Calculated properties

1. rutile tin dioxide in P4$_{2}$/mnm, #136, fluorine–aluminum complex (FO–AlSn), charge +1, spin 1/2, about Cs symmetry, nucleus: Sn with 6 O at 2.03 to 2.24 Å, 2.24 Å from the atom with the most spin: PBEsol on HSE06 geometries (remark: the isotropic part lacks core polarization) Fermi contact term of the ¹¹⁹Sn hyperfine interaction 133 MHz, A$_{dip}$(¹¹⁹Sn) (A∥ = A$_{iso}$ + 2A_dip) 4.09 MHz